Calculated properties

Q: What does r²SCAN+rVV10 give for the reaction N-H* + GeMe4 → N-GeMe3* + CH4 (first ligand exchange) on β-Si$_{3}$N$_{4}$(0001) with NH$_{2}$ at 6.0 × 10¹⁴ cm⁻² and NH at 6.0 × 10¹⁴ cm⁻² (1.50 nm² cell) (remark: charges from the smooth valence density)?
A: The Bader charge of the reacting N atom at the transition state is -1.70 e, the Bader charge of the reacting H atom at the transition state is 0.48 e, the Bader charge of the reacting Ge atom at the transition state is 1.67 e and the Bader charge of the reacting C atom at the transition state is -0.36 e.